Computed values

At the r2SCAN level, titanium(III) nitride (at p = 1.5 GPa) shows a density of states within about 0.2 eV of the Fermi energy of 0.406 states/eV per atom, a ⟨vF⟩ of 7.307 10⁵ m/s, an isotropically averaged Drude plasma energy of 7.897 eV and a product of resistivity and electron mean free path, averaged over directions of 5.986 10⁻¹⁶ Ω m². Measurements on TiN (Fm-3m) at ambient pressure find a plasma energy of 7 eV.
According to r2SCAN, HfTaC [P3m1] (lattice fixed to that of HfMoC) has a density of states within about 0.2 eV of the Fermi energy of 0.780 states/eV per atom, a ⟨vF⟩ of 3.492 10⁵ m/s, an isotropically averaged Drude plasma energy of 4.829 eV, a free-carrier plasma energy in the ab plane of 4.852 eV, an intraband plasma energy for polarisation parallel to the c axis of 4.782 eV and a product of resistivity and electron mean free path, averaged over directions of 8.496 10⁻¹⁶ Ω m².